Simulation summary

| formula | system | method | remark | intensity-weighted band center in the harmonic approximation [1/cm] |
|---|---|---|---|---|
| hydroxylated monoclinic HfO2(-111), with 2.3 terminal OH and 2.3 bridging OH per nm² | band of the Hf-O stretch of OH bonded to two Hf (mixed with the bend of OH bonded to two Hf; 2 modes per cell) at the reacting site after the step O-H* + TaCl5 → O-TaCl4* + HCl, 1.3 nm² cell | r²SCAN+rVV10 | such values missed their lab check in r2SCAN+rVV10; the product may have lower forms; less sure, as it couples to atoms that were held | 512 |